- GaZr31N32 (Pm-3m, #221): DFT-r2SCAN net magnetic moment μ 0.00 μ_B/atom